| Compound | Symmetry | System | Method | Remark | Result | measured |
|---|---|---|---|---|---|---|
| Sc3In2N5 | C2/m | neutral In-on-Sc antisite (site 2 of 2), 30-atom cell | GGA-PBEsol | - | calculated widest gap near the Fermi level 1.464 eV; calculated gap between filled and empty levels 1.464 eV | - |
| rock-salt ZrC | Fm3̄m, no. 225 | - | optB86b-vdW | doubtful: it includes the strain energy of another functional's geometry | formation energy -0.99 eV/atom | formation enthalpy = -196.65 kJ/mol (298 K) |
| CoFe | R3̄m, no. 166 | - | GGA-PBEsol | doubtful | density of states within about 0.2 eV of the Fermi level 1.358 states/eV per atom; spin polarisation near the Fermi level -19.04 % | - |
| MnNiAl₂(110) | P4/mmm, no. 123 | 9.9 Å film | GGA-PBEsol | - | density of states within about 0.2 eV of the Fermi level 0.575 states/eV per atom; spin polarisation near the Fermi level -23.79 %; largest spin moment on one atom 2.941 μB | - |
| ZrSiC₂ | P6₃mc, no. 186 | Ga_{Si}, 1 in 8 | GGA-PBEsol | - | lattice constant a 3.307 Å; lattice constant c 11.21 Å; change in volume per atom 1.077 % | - |
| MgCdZn₄O₆ | R3, no. 146 | Cuᵢ (q = 0), 24-atom cell, from the pure elements | LDA | - | formation energy 3.50 eV | - |
| ordered Mg₀.₅Cd₀.₅In₂O₄ | F4̄3m, no. 216 | Mg_{In} (q = 0), 28-atom cell | GGA-PBEsol | - | mean outward shift of the defect site's first shell of neighbours -0.045 Å; largest shift of a host atom 0.071 Å | - |
| cinnabar HgTe | - | V_{Te} (q = 0), under +2.25% of biaxial strain in the (0001) plane, 24-atom cell | GGA-PBEsol | - | mean outward shift of the defect site's first shell of neighbours -0.837 Å; largest shift of a host atom 0.866 Å | - |
| Ta₂O₅ | C2/m, no. 12 | N_{O} (site 2 of 3), 1 in 20 | SCAN | doubtful: it includes the strain energy of another functional's geometry | substitution energy 4.89 eV | - |
| CsCl-type CoSi(110) | Pm3̄m, no. 221 | 7.8 Å film | vdW-DF | doubtful: it includes the strain energy of another functional's geometry | surface energy 0.56 J/m2 | - |
| Ga4TeSe2S | P3m1 | Sb substituting for Se (site 1 of 2), 1 in 8 | PBE+D3(BJ) | doubtful | net spin moment of the cell 0.093 μB; largest spin moment on one atom 0.019 μB | - |
| tetragonal MoO₂(001) | - | 7.9 Å film | GGA-PBEsol | doubtful | largest spin moment on one atom 0.000 μB | - |
| Zr2CSe | R-3m | Hf substituting for Zr, 1 in 14 | PET-OMAD-S (machine-learned potential) | - | substitution energy 0.16 eV | - |
| CaAl₂PbSi(112̄0) | P3m1, no. 156 | 8.7 Å film | GGA-PBEsol | - | electron affinity 3.54 eV | - |
| LiAl₃ | I4/mmm, no. 139 | - | GGA-PBE | - | volume 16.4 Å³/atom | - |
| ordered Si₀.₇₅Ge₀.₂₅ | P4̄m2, no. 115 | - | Tersoff (force field) | - | highest zone-centre vibration of the computed cell 517.9 cm⁻¹; energy of mixing from Ge and Si in the Fd-3m structure 5.782 meV/atom | - |